Simulation summary

Compound, Space group, System, Theory, Strain normal to the (0001) plane [%]
2H-WSe2, P63/mmc, +1.5% biaxial strain in the (0001) plane, r2SCAN+D3(BJ), -0.600